We ran vdW-DF2 on 4H(b)-tantalum diselenide and found that its mean density of states in a window of roughly ±0.4 eV centred on EF is 0.584 states/eV per atom.

When Al2SeS in P21/m is calculated with HSE06+D3(BJ), the calculated band-gap energy is 2.02 eV.

We ran r2SCAN on HfZr₃Ni₂Ge₂Si₂ in Cm, #8 (under 2.5 GPa pressure) and found that its volume is 16.0 Å³ per atom.

We ran PET-OMat-S (machine-learned potential) on Pd₆PtGe₄ in P3m1, #156 (remark: without LO-TO splitting) and found that its highest optical phonon frequency at Γ is 232 cm-1.

We ran r2SCAN on TaMoMn in Imma, #74 (remark: doubtful: it includes the strain energy of another functional's geometry) and found that its enthalpy of formation is 0.03 eV/atom.

When Y₄CoPtPd in P2/m, #10 is calculated with GAM, the mean density of states in a window of roughly ±0.4 eV centred on EF is 0.847 states/eV per atom.

We ran MS-B86bl on Mg3Zr4Al in P4/mmm and found that its enthalpy of formation is -0.01 eV/atom.

When MgMnIr₂ in R3̄m, #166 is calculated with r2SCAN, the mean density of states in a window of roughly ±0.4 eV centred on EF is 0.481 states/eV per atom and the maximum site-projected spin moment is 3.563 μB.

We ran LDA on WS3 in Pbcn (at 1.5 GPa) and found that its calculated min. direct gap is 0.804 eV.

We ran PBEsol on ordered W₀.₇₅Mo₀.₂₅O₃ in Pmmm, #47 and found that its lowest zone-centre optic mode frequency (negative when imaginary) is -381.9 cm-1.

When La₄Ag₂InGa in R3̄m, #166 is calculated with PBEsol, the volume is 27.1 Å³ per atom.

When Y₂SiCrO₈ in I4̄, #82 is calculated with RS-DDH, the calculated band-gap energy is 2.47 eV.